- Mg2CoCr3S8 in #166: DFT-r2SCAN (remark: without LO-TO splitting) top optical phonon 405 cm-1
- C15 HfZn2 in Fd-3m: DFT-r2SCAN mean phonon frequency (Hf) 106 cm-1, mean phonon frequency (Zn) 157 cm-1
- Tl2SnF6 in P-3m1: DFT-r2SCAN volume 17 Å³/atom
- CaInF3 in #160, T = 300 K: DFT-r2SCAN lattice thermal conductivity (a) 1.9 W/(m K), lattice thermal conductivity (b) 1.9 W/(m K), lattice thermal conductivity (c) 1.9 W/(m K)
- monoclinic SrNb2O6, T = 300 K: DFT-r2SCAN lattice thermal conductivity (a) 5.1 W/(m K), lattice thermal conductivity (b) 3.6 W/(m K), lattice thermal conductivity (c) 3.5 W/(m K)
- Rb2NpO2Br4 in #12: r2SCAN+rVV10 energy of formation -2.1 eV/atom
- K3SbSe4 in #161: r2SCAN + SOC undoped Seebeck coefficient (900 K) -268 μV/K
- ScAuGe in #186: r2SCAN + SOC (remark: The undoped crystal's own electrons and holes change the coefficient by 10 μV/K or more up to 10²⁰ per cm³ at 300 K, up to 10²⁰ at 600 K and up to 10²⁰ at 900 K, and the second set's often at heavier doping and lower temperature too. Those values, of which some even have their sign reversed, hang on the overlap, and on giving electrons and holes the same relaxation time. r2SCAN can close a real gap. HSE06 gives these bands no gap) undoped Seebeck coefficient with scattering by density of states (300 K) 68 μV/K, undoped Seebeck coefficient with scattering by density of states (600 K) 40 μV/K, undoped Seebeck coefficient with scattering by density of states (900 K) 26 μV/K